First-principles data

compound & space group & system & functional & remark & surface energy σ [J m⁻²] & experiment \\
\hline
tetragonal Au$_{4}$Cu(110) surface & I4/mmm & 8.1 Å thick layer & r²SCAN & - & 1.2 & Cu0.2Au0.8 (alloy): mean surface energy 1.14 J/m² (1123 K) \\
hexagonal Mn$_{5}$Ni(10$\bar{1}$0) surface & P$\bar{6}$2m & 11.1 Å thick layer & MACE-MPA-0 (machine-learned potential) & - & 2.4 & - \\
ScGaAl & Pnma & (001) surface, 7.9 Å film & BEEF-vdW & doubtful: it includes the strain energy of another functional's geometry & 1.3 & - \\
Pt6Ni5P & Immm & (001) surface, 17.2 Å film & HSE12s & doubtful: it includes the strain energy of another functional's geometry & 1.3 & - \\
orthorhombic CoNi$_{5}$Pd$_{2}$(001) surface & Immm & 7.5 Å thick layer & r²SCAN & - & 2.1 & - \\
orthorhombic Hf$_{2}$MoPtSi$_{2}$(110) surface & Pmn2$_{1}$ & 9.7 Å thick layer & GGA-PBEsol & - & 2.4 & - \\
Pb3Sn2S4Se & I4mm & (100) surface, 4.2 Å film & r²SCAN & - & 0.2 & - \\
orthorhombic Mo$_{2}$NbW$_{3}$(110) surface & Imma & 8.1 Å thick layer & GGA-PBEsol & - & 3.7 & - \\
rhombohedral AlAsSeZn(11$\bar{2}$0) surface & R3m & 4.0 Å thick layer & r²SCAN & - & 0.5 & - \\
Ni6In2C & Fm-3m & (111) surface, 8.6 Å film & PET-OMat-S (machine-learned potential) & - & 1.2 & - \\
scheelite-type F$_{4}$LiLu(101) surface & - & 9.2 Å thick layer & HISS+SOC & doubtful: it includes the strain energy of another functional's geometry & 1.1 & - \\
orthorhombic Si$_{2}$TaZr$_{3}$(110) surface & Fmm2 & 11.3 Å thick layer & GGA-PBEsol & - & 2.4 & - \\